{"formula": "near-interface H interstitial in GeO2/Ge(111)", "case": "1.2 Å into the amorphous GeO2 from interface 1, bonded to 1 O at charge +1, bonded to 1 O at charge -1", "xc": "HSE06", "remark": "one site in one model; a metastable level; the H stays a proton, with its electrons on the stack's own atoms; this method missed its lab check", "vertical transition level relative to the Ge valence band maximum, q = -1 → 0 [eV]": -0.12, "relaxation energy after the vertical transition from charge -1 to 0 [eV]": 0.56, "ΔQ (0/-1) [amu^½ Å]": 7.4}